O-doped Σ11 (332)[11̄0] symmetric tilt grain boundary in bcc Mo, one solute atom per 0.93 nm² by r²SCAN (remark: only its sign was checked against measurements) -> Rice-Wang change in the work of separation per solute atom (negative if embrittling) (solute left where the cleavage finds it) -1.06 eV, change in the work of separation per area (solute left where the cleavage finds it) -0.18 J/m²
the reaction Rh(MeCp)* + O* → Rh* + cyclo[C(CH3)(O)CHCHCHCH]* on Rh(111) by r2SCAN+rVV10//rev-vdW-DF2 (remark: the same calculation in rev-vdW-DF2 missed its lab check; the saddle is only one stage's, and another may be higher; a much lower path may exist; DFT didn't follow the whole path; the slab's lower magnetic state isn't used) -> activation barrier from the separately adsorbed reactants 2.19 eV
Hf₀.₅Zr₀.₅O₂ in the centrosymmetric, antipolar orthorhombic Pbca structure, clamped to the polar phase's (111) plane at -2% biaxial strain, in its own lowest orientation, one quasi-random Hf16Zr16O64 cell by r2SCAN+rVV10 (remark: not checked against measurements) -> shortest edge of the pseudocubic cell 4.983 Å, middle edge of the pseudocubic cell 5.030 Å, longest edge of the pseudocubic cell 5.201 Å
CH₂CHCHCH₂O* → CH₂CHCHCH₂* + O* on Ru(101̄5) by RPBE//rev-vdW-DF2 -> activation barrier from the adsorbed reactant 0.78 eV
wurtzite Al₀.₆₇Sc₀.₃₃N containing 8.33 at.% lanthanum relative to total cations, (0001) film at +1% biaxial strain, one quasi-random Al28Sc16La4N48 cell, uniform polarization reversal through the layered hexagonal structure by r2SCAN+rVV10 -> volume per cation site (at the transition state) 22.70 Å³, c/a ratio (at the transition state) 1.379, calculated band gap (at the transition state) 1.47 eV
amorphous oxide with a metal composition of In:Ga:Zn = 5:1:3, O atom (bonded to 3 In and 1 Zn; 2.80 Å from the defect) at an O vacancy (charge 0; the missing O was bonded to 3 In and 1 Zn; nearest metals In at 1.7 Å, In at 1.9 Å, Zn at 2.2 Å, In at 2.7 Å and In at 3.5 Å) by HSE06 on r2SCAN geometries (remark: such values missed their lab check; a learned potential made the glass; the sign means little, as η is near 1) -> quadrupole coupling C_Q of ¹⁷O 1.58 MHz
dissociative electron attachment to gas-phase CoOBr yielding O⁻ and CoBr by PBE0-D3(BJ)//ωB97X-D3(BJ) (remark: not checked against measurements) -> thermochemical threshold energy at 0 K 2.71 eV
interstitial F segregated to the RuAl(110)/TiN(111) interface with Ti termination of the TiN, one solute atom per 1.64 nm², matched at 13:21 surface cells, rotated by 11.3°, TiN strained by 1.7% and -1.2% by RPBE (remark: not checked against measurements; an idealized interface, with no sites tried inside the TiN) -> segregation energy from an interstitial site in bulk RuAl (negative if bound) (most stable site) -2.81 eV
amorphous Al2O3 with 7.2 OH per nm², reaction O-H* + Ru(cymene)(chd) → O-Ru(cymene)(chd·H)* (Ru(cymene)(chd) = (1,3-cyclohexadiene)(p-cymene)ruthenium), 1.11 nm² cell, gas at 10 Pa by transition-state theory on rev-vdW-DF2//r2SCAN+rVV10 (remark: this method missed its lab check on sticking probabilities; a lower path may exist; crowded by its periodic images; one patch of a glass that a learned potential made; the saddle may be that of another motion; the slab has a lower form) -> log10 of the reverse rate constant in s⁻¹ (250 °C) 10.4
gas-phase reaction MgH2 + NH3 → MgH(NH2) + H2 by ωB97M-V//PBE0-D3(BJ) (remark: not checked against measurements; the barrier from the reactants' complex may be much higher) -> activation enthalpy at 298 K (one step, from separated reactants) 14.4 kJ/mol, Gibbs energy of activation at 298 K and 1 bar (one step, from separated reactants) 49 kJ/mol, Gibbs energy of activation at 500 K and 1 bar (one step, from separated reactants) 73 kJ/mol, Gibbs energy of activation at 700 K and 1 bar (one step, from separated reactants) 97 kJ/mol
wurtzite AlN in P63mc, interstitial Si, in the growth that favours it most, with chemical potentials relative to the elements of 0 eV for Si by r2SCAN with HSE06 band edges (remark: a lower state may be missing; an unsure finite-size correction; not checked against measurements) -> formation energy with Fermi level at valence band top (charge +3) 0.19 eV, formation energy with Fermi level at valence band top (charge +2) 2.19 eV, formation energy with Fermi level in mid gap 7.79 eV
Ga₂O₃ in the amorphous phase, Ga atom (bonded to 4 O; 3.80 Å from the defect) at interstitial H (charge -1; as H on metal; nearest metals Ga at 1.7 Å, Ga at 1.8 Å, Ga at 2.6 Å, Ga at 3.2 Å and Ga at 3.4 Å) by r²SCAN (remark: not checked against measurements; a learned potential made the glass; usually not the lowest form at this charge; without the cell's charged background, about 0.2 eV higher per unit of positive charge; with the core hole its sign may differ) -> initial-state Ga 1s binding-energy shift (relative to its element's mean in the defect-free film) 0.04 eV, initial-state Ga 1s binding-energy shift (relative to the same atom without the defect) -0.24 eV
O vacancy near the interface in Hf₀.₅Zr₀.₅O₂/SiO₂/Si(001), 1.8 Å into the amorphous Hf0.5Zr0.5O2 from interface 3, the second interface of SiO2 with Hf0.5Zr0.5O2, at a site bonded to 1 Hf + 1 Si by r²SCAN (remark: one site in one model; not converged with the cell's size; a lower structure may be missing; the same calculation in HSE06 missed its lab check) -> effective correlation energy U (charge +1) -2.45 eV
isolated system of one neutral fluorine atom and one neutral yttrium atom, lowest electronic state found, head-on collision, by centre-of-mass energy by scalar-relativistic LDA (remark: not checked against measurements) -> distance of closest approach (at 1000 eV) 0.4457 Å, distance of closest approach (at 3000 eV) 0.2914 Å
the aqueous equilibrium [SiO2(OH)2]²⁻ + C2H5NO2 ⇌ [SiO(C2H3NO2)(OH)2]²⁻ + H2O, ligand, in any protonation state: acetohydroxamate by ωB97M-V/SMD//B3LYP-D4 with no outer waters (remark: not checked against measurements, and ωB97M-V/SMD's mean absolute error on binding constants is 8.1 log units) -> log10 of the equilibrium constant at 25 °C 4.9, standard Gibbs energy of reaction at 25 °C -28.2 kJ/mol
α-cristobalite SiO2(101) with 4.9 single silanols per nm², band of the Si-H stretch of SiH3 bonded to O (3 modes per cell) at the reacting site after the step O-H* + SiH3(NiPr2) → O-SiH3* + HNiPr2, 1.6 nm² cell by r2SCAN+rVV10 (remark: the product may have lower forms) -> mean length of the stretching bonds 1.481 Å, Cartesian force constant between the bond's two atoms (along the bond) 16.8 eV/Å²